DFT results

Calculations on Co substituting for Ni in Tb2NiAs2 (P63/mmc) (1 in 6) with DFT (PBEsol) yield a density of states within about 0.4 eV of the Fermi level of 2.641 states/eV per atom, a spin polarisation near the Fermi level of -87.97 %, a net spin moment of the cell of 72.97 μB and a largest spin moment on one atom of 5.893 μB.
Calculations on Ti$_{7}$TaC$_{4}$ (R3m) with DFT (PBEsol) yield a density of states within about 0.4 eV of the Fermi level of 0.574 states/eV per atom.
With HSEsol, we obtain for LaRhSi (P2$_{1}$3) a density of states within about 0.4 eV of the Fermi level of 0.313 states/eV per atom.
With DFT (PBEsol), we obtain for a neutral Pt antisite on the Ir site in ZrIr$_{2}$Pt (P4/mmm) (32-atom supercell) a density of states within about 0.4 eV of the Fermi level of 0.533 states/eV per atom.
Calculations on CrZn$_{6}$ (I4/mmm) with hybrid DFT (HSE06) yield a density of states within about 0.4 eV of the Fermi level of 0.291 states/eV per atom and a largest spin moment on one atom of 3.659 μB.
With DFT (r2SCAN), we obtain for a neutral La antisite on the Y site in LaYAsSb (R3m) (28-atom supercell) a density of states within about 0.4 eV of the Fermi level of 0.119 states/eV per atom.
With r2SCAN+SOC, we obtain for Cu on the Mg site (site 1 of 2) in Mg$_{3}$HfZr$_{12}$ (P4/mmm) (1 of 6 replaced) a density of states within about 0.4 eV of the Fermi level of 1.062 states/eV per atom.
Calculations on a neutral Sn antisite on the Rh site in RhPtPdSn (Pmmm) (32-atom supercell) with HSE03 yield a density of states within about 0.4 eV of the Fermi level of 0.461 states/eV per atom.